First-principles data

compound & space group & system & theory & result \\
\hline
Mg₃PdAl₃Ge₂(101̄0) surface & P6̄2m & 11.7 Å slab & DFT (PBEsol) & D(E) averaged from about 0.2 eV below to about 0.2 eV above EF 0.309 states/eV per atom \\
ScAgSn(112̄0) surface & P6̄m2 & 9.3 Å slab & WC & D(E) averaged from about 0.2 eV below to about 0.2 eV above EF 0.826 states/eV per atom \\
CoNiCu(110) surface & P4mm & 5.2 Å slab & optB88-vdW & D(E) averaged from about 0.2 eV below to about 0.2 eV above EF 1.415 states/eV per atom; spin polarization ratio near the Fermi energy -75.52 %; maximum atom-resolved spin moment 1.855 μ_B \\
Y₄ScAs₅ & I4/m & - & r2SCAN meta-GGA & D(E) averaged from about 0.2 eV below to about 0.2 eV above EF 0.086 states/eV per atom \\
La2PdGa & P4/mmm & (110) surface, 5.1 Å film & HSE06 hybrid DFT & D(E) averaged from about 0.2 eV below to about 0.2 eV above EF 0.682 states/eV per atom \\
Au₄Si(100) surface & C222₁ & 11.7 Å slab & DFT (PBEsol) & D(E) averaged from about 0.2 eV below to about 0.2 eV above EF 0.222 states/eV per atom \\
Zr₃FeAl₃Si₂ & P6̄2m & - & r2SCAN+rVV10 & D(E) averaged from about 0.2 eV below to about 0.2 eV above EF 0.598 states/eV per atom \\
InBi₂Te₄ & R3̄m & two-dimensional (2D) nanosheet, layer number N = 1 & SCAN+rVV10 & D(E) averaged from about 0.2 eV below to about 0.2 eV above EF 0.509 states/eV per atom \\
NbRuNiAl & F4̄3m & - & DFT-LDA & D(E) averaged from about 0.2 eV below to about 0.2 eV above EF 0.998 states/eV per atom; Fermi-surface average of vF 2.847 10⁵ m/s \\
Zr3TaC2N2 & R-3m & (11-20) surface, 4.8 Å film & r2SCAN meta-GGA & D(E) averaged from about 0.2 eV below to about 0.2 eV above EF 0.433 states/eV per atom \\
Ti₂TaMn(110) surface & P4/mmm & 4.2 Å slab & TM & D(E) averaged from about 0.2 eV below to about 0.2 eV above EF 1.191 states/eV per atom \\
ThPd₂Ge₂(100) surface & I4/mmm & 8.5 Å slab & DFT (PBEsol) & D(E) averaged from about 0.2 eV below to about 0.2 eV above EF 0.756 states/eV per atom \\
V₂IrC & - & slab model of the (112̄0) surface, ~7 Å thick, indexed on the ordered crystal's axes, outermost Ir replaced by Cu & r2SCAN meta-GGA & D(E) averaged from about 0.2 eV below to about 0.2 eV above EF 0.759 states/eV per atom \\
NiCu5 & P-3m1 & (11-20) surface, 6.3 Å film & r2SCAN+rVV10 & D(E) averaged from about 0.2 eV below to about 0.2 eV above EF 0.445 states/eV per atom; spin polarization ratio near the Fermi energy -26.88 %; maximum atom-resolved spin moment 0.871 μ_B \\
HfZr₂C₃(101̄0) surface & P3̄m1 & 11.4 Å slab & DFT (PBEsol) & D(E) averaged from about 0.2 eV below to about 0.2 eV above EF 0.444 states/eV per atom \\
NbAlC(110) surface & P4/nmm & 6.6 Å slab & HSE06 hybrid DFT & D(E) averaged from about 0.2 eV below to about 0.2 eV above EF 0.300 states/eV per atom \\